We ran DFT-r2SCAN on (100) cleavage through a layer of substitutional Ca on Cu sites in Cu (copper) (Fm-3m, no. 225) (Ca coverage 3.92 atoms nm⁻² or 1 per 4 primitive 1×1 cells, no net cell charge, cleavage through a 1.79 Å interlayer gap) (remark: this method missed its lab check) and found that its relaxed ΔW_sep per Ca atom (bulk-to-surface E_seg, negative if embrittling) is -2.68 eV and its relative shift of the relaxed separation work from the pure-crystal value is -48.4 %.